DFT results

Within PBEsol, CrCdInF6 (chromium cadmium indium fluoride) (P312) (remark: doubtful: two programs disagree under PBEsol) is found to have a hole mass (harmonic mean over directions) of 2.276 m_e and a largest spin moment on one atom of 2.509 μB.
YBS3 (C2/m) was studied in r²SCAN+D3(BJ)-ATM+SOC, where its hole mass (harmonic mean over directions) equals 0.769 m_e.
Within r2SCAN, CaCd2Zn2Te5 (calcium cadmium zinc telluride) (Imm2) is found to have a hole mass (harmonic mean over directions) of 0.672 m_e.
Within PBEsol+D3(BJ)-ATM, MgAg2SiSe4 (I-42m) (remark: doubtful) is found to have a hole mass (harmonic mean over directions) of 0.288 m_e.